compound & symmetry & theory & density [g/cc] & decomposition energy (negative if stable) [meV atom⁻¹] \\
\hline
TcCoLa$_2$O$_6$ & P2$_1$/c, monoclinic & r²SCAN+U & 6.97 & 23 \\